Q: What does r2SCAN meta-GGA give for orthorhombic Sr₃Cu₂Ge₃ (space group Cmcm, #63)?
A: The magnetic moment per atom is 0.00 μB per atom.